formula & symmetry & system & functional & remark & initial-state Zn 2p core-level shift ΔE$_{B}$ with respect to the perfect crystal for the atom at 2.2 Å from the defect centre [eV] & initial-state In 3d BE shift vs. the perfect crystal (avg. of 3 atoms, 2.3 Å from defect center) [eV] \\
\hline
IGZO (InGaZnO$_{4}$) & P2/m, no. 10 & oxygen-site fluorine, ordered Ga/Zn rows, defect charge +1, site: O, first shell: 1 × Zn at 1.98 Å, 3 × In at 2.15–2.17 Å & r2SCAN & such values missed their lab check, which had only other elements & 0.50 & 0.60 \\